Computed values

## metallic rhodium (Rh), substitutional Pb (PbRh), 1/27 substitution
HSE06 results
electronic density of states near the Fermi level (within about 0.4 eV): 0.973 states/eV per atom

## magnesium orthovanadate (Mg₃V₂O₈) (space group Cmce), Mg-site Ti (Ti_Mg) (site 2 of 2), 1/6 substitution
HSE06 results
substitutional energy: -0.7 eV

## In₃Ga₂AlAs₆ (space group Pm), neutral In monovacancy (VIn) (site 1 of 3), 24-atom supercell, elemental reference states
rev-vdW-DF2 results
remark: doubtful: it includes the strain energy of another functional's geometry
E_form: 2.3 eV

## K₂AgAuS₂(010) surface (space group C2/m), film thickness 6.3 Å
HISS results
ionization potential (IP): 5.7 eV

## BaPdBiSb (space group P21/m), neutral Pd vacancy, 32-atom cell, from the pure elements
MACE-MPA-0 (machine-learned potential) results
E_form: 1.0 eV

## BaRuZnP, (100) film, about 8 Å thick (on the ordered crystal's own axes), with Os for the outermost Ru
r²SCAN results
calculated band gap: 0.0 eV

## FrCdCl₃ (space group Pm3̄m), neutral Cd monovacancy (VCd), supercell of 40 atoms
r²SCAN results
remark: doubtful: the moment doesn't fit the electron count, so bands are partly filled on this k-mesh
total magnetization of the cell: 0.750 Bohr magnetons
highest spin magnetic moment among all atomic sites: 0.044 Bohr magnetons

## Ti2VSi3 (space group Amm2)
HSE06 results
calculated band gap: 0.0 eV

## Y₆Ag₆Al₁₅Ge (space group P1)
HSE06 results
electronic density of states near the Fermi level (within about 0.4 eV): 0.321 states/eV per atom

## PtGe2 (space group Fm-3m)
r²SCAN results
a: 6.015 angstrom
density: 10.39 g/cm^3
average nearest-neighbor distance ⟨d_NN⟩: 2.605 angstrom
shortest interatomic distance: 2.605 angstrom

## Hf₃ZrNb₂N₆ (space group P6̄m2), neutral Hf on the Zr site (HfZr), 48-atom supercell, elemental reference states
PBEsol results
E_form: 0.1 eV

## Mo₅Ge₃C (space group P6₃/mcm), C-site B (BC), 1/4 substitution
r2SCAN+SOC results
electronic density of states near the Fermi level (within about 0.4 eV): 0.705 states/eV per atom

## MgScPdNi (space group F4̄3m), neutral Pd on the Sc site (PdSc), 32-atom supercell, elemental reference states
HSE06 results
remark: doubtful: it includes the strain energy of another functional's geometry
E_form: 0.7 eV

## MgY2Te4 (space group I41/amd), P substituting for Te, 1 in 16
PBEsol results
substitutional energy: 1.5 eV

## NbWMo3 (space group I4mm), (110) surface, 8.9 Å film
HSE03+SOC results
electronic density of states near the Fermi level (within about 0.2 eV): 0.653 states/eV per atom

## copper(II) aluminate (CuAl₂O₄) (space group Fd3̄m)
r²SCAN results
electronic density of states near the Fermi level (within about 0.4 eV): 0.425 states/eV per atom
spin polarisation in the vicinity of the Fermi level: -96.51 %
highest spin magnetic moment among all atomic sites: 0.666 Bohr magnetons

## Ag₂S₃(100) surface (space group Fdd2), film thickness 9.0 Å
r²SCAN results
ionization potential (IP): 5.7 eV

## Sr2ZnNBi (space group P21/m), (010) surface, 6.3 Å film
r2SCAN+D3(BJ)-ATM results
calculated E_g^dir: 0.902 eV

## UReB3 (space group P63/mmc)
LDA+SOC results
electronic density of states near the Fermi level (within about 0.4 eV): 0.677 states/eV per atom

## La2PtGa (space group P21/m), (010) surface, 6.5 Å film
HSE06 results
electronic density of states near the Fermi level (within about 0.2 eV): 0.827 states/eV per atom

## Rb2AgBiCl6 (space group I4/m), O substituting for Cl (4-fold site), 1 in 18
r2SCAN+D4 results
calculated electronic gap between occupied and empty levels: 0.000 eV

## La2Rh2Au (space group P4/mbm)
HSE06 results
electronic density of states near the Fermi level (within about 0.2 eV): 0.496 states/eV per atom

## Sr₂Pd₄P₃Sb (space group P4̄m2), Sb-site Sn (SnSb), 1/4 substitution
rMS-RPBEl results
electronic density of states near the Fermi level (within about 0.4 eV): 0.491 states/eV per atom

## Cd₃ZnSTe₃(112̄0) surface (space group R3m), film thickness 4.4 Å
HSE06 results
calculated E_g^dir: 2.899 eV